First-principles data

| formula | symmetry | system | functional | work function Φ [eV] |
|---|---|---|---|---|
| AlTcSc2 | #225 | (1 1 1) face | r2SCAN+rVV10 | 3.46 |
| Co17P8 | #225 | (1 1 1) face | r²SCAN | 4.00 |
| Ti6LiC5O2 | #166 | (0001) face | r²SCAN | 1.42 |
| Be2Au | #194 | (11-20) face | r²SCAN | 4.74 |
| Co2FeTi | #225 | (3 3 1) face | r²SCAN | 3.93 |
| AuMg2 | #180 | (10-10) face | r²SCAN | 3.66 |
| Ir7Sc4Ge6 | #229 | (2 1 1) face | r²SCAN | 4.25 |
| Ga8Au5K | #164 | (01-12) face | r²SCAN | 4.00 |
| Cu2Ag2BaTlSe4 | #35 | (1 1 0) face | r²SCAN | 4.88 |
| Cu4KTe2S | #123 | (1 0 1) face | GGA-PBEsol | 3.87 |
| rock-salt YTe | - | (1 0 0) face | r²SCAN | 3.21 |
| Ac2ThSc3Bi4Sb2 | C2/m | (131) surface | r²SCAN | 3.57 |